Simulation summary

crystal, case, theory, remark, result
amorphous InGaZnO4 with 6.9 OH per nm², "surface Ga atom (bonded to 3 O, and to N of the adsorbate; 1.1 Å below the adsorbate-free surface's top heavy atom) beside reacted SiH2(NEt2)2 (turned into C8H23N2Si (with H from the slab, on Ga and O)), coverage 0.43 per nm²", r2SCAN+rVV10, "one small patch, and a learned potential made the glass; the surface is metastable, as it has a lower form; other products may be lower", shortest bond length Ga-O 1.83 Å; longest bond length Ga-O 1.87 Å; bond length Ga-N (to the adsorbate) 1.98 Å
adsorbate-free β-Ga2O3(010), "surface Ga atom (bonded to 3 O, and to F of the adsorbate; 0.1 Å below the adsorbate-free surface's top heavy atom; one of 2 alike) beside reacted WF6 (split into F5W (on Ga and O) and F (on Ga)), coverage 0.73 per nm²", r2SCAN+rVV10, "the surface is metastable, as it has a lower form; other products may be lower", shortest bond length Ga-O 1.76 Å; longest bond length Ga-O 1.88 Å; bond length Ga-F (to the adsorbate) 1.90 Å